First-principles data

When CrF2 in Pbca is calculated with r2SCANh, the largest local moment is 3.12 μ_B, the magnetization is 1.27 T and the energy advantage of parallel spin alignment over the best alternative arrangement is 1 meV per magnetic atom. Measurements on CrF2 (distorted rutile, P21/c) find an ordered moment of 4 μB (for Cr).
We ran DFT (PBE) on TlAg5Te3 in P21/m and found that its density ρ is 7.99 g/cm^3, its energy above the lowest-energy combination of other phases is 42 meV atom⁻¹, its crystal binding energy relative to isolated atoms is 2.51 eV atom⁻¹ and its density of states at the Fermi energy is 0.05 per eV per atom.
When LiLaSi in I41md is calculated with DFT (r2SCAN), the calculated E_gap is 0.00 eV.
We ran hybrid DFT (HSE06) on berlinite AlPO4 in P3121 and found that its calculated direct band gap is 7.74 eV and its density ρ is 2.51 g/cm^3. Experimentally, AlPO4 (P3121) has a density of 2.59 g/cm³ (hexagonal, 298 K).